Computed values

HSE06 run on orthorhombic In₂Ga₆AsPSb₆ [#44] finished: energy of mixing from InGa3PSb3 and InGa3AsSb3 in the Amm2 structure = 0.364 meV/atom